S4WZn (I222, #23) by r²SCAN+rVV10 → calculated band gap 1.59 eV
Y2ScNi2Bi5 (Pm) by r²SCAN+rVV10 → volume 25.5 Å³ per atom